DFT results

## one Ta atom on free-standing monolayer 1T-HfSe2 with two Se vacancies, one in each face and as close as they can be, where it lands
r²SCAN+rVV10 results
remark: the spin state depends on the k-mesh
local magnetic moment on the Ta atom from Hirshfeld partitioning: 0.20 μB
total magnetisation: 1 μB